{"compound": "free-standing ZrO2 slab (parent phase: non-polar orthorhombic Pbcn, orientation: (010), cation layers: 6)", "system": "Miller indices referred to a 5.0 × 5.6 × 5.2 Å cell, clean surface", "method": "HSE06 on r2SCAN+rVV10 geometries", "remark": "not checked against measurements; the Pbcn crystal isn't quite a minimum; it may have no barrier to the lower form; only metastable; the k-mesh can miss a band edge", "E_ea relative to the bulk conduction-band edge (mean of both sides) [eV]": -0.43}
{"compound": "isolated slab with 8 metal-atom layers built from bulk ferroelectric Pca21 Hf0.5Zr0.5O2 in the (011) orientation", "system": "P along c, Hf and Zr ordered on alternate planes, 1 NH substituted for as many O per 37 Å² on each face", "method": "one-shot HSE06 on r2SCAN+rVV10 orbitals and geometries", "remark": "not checked against measurements; it may have no barrier to the lower form; sensitive to the arrangement of H; only metastable; the k-mesh can miss a band edge", "electron affinity from the bulk CBM at the positive polar surface [eV]": 0.55, "electron affinity from the bulk CBM at the negative polar surface [eV]": 1.68}
{"compound": "slab model of the tetragonal HfO2 (001) surface (P42/nmc, free-standing, 4 cation layers)", "system": "planes indexed in a 3.6 Å × 3.6 Å × 5.2 Å cell, no surface passivation, after in-plane cell relaxation, using pre-relaxation areas", "method": "one-shot HSE06 on r2SCAN+rVV10 orbitals and geometries", "remark": "not checked against measurements; the film left that phase as it relaxed, and what it became depends on the search; the k-mesh can miss a band edge", "electron affinity E_vac − E_C (avg. of both sides) [eV]": 2.82}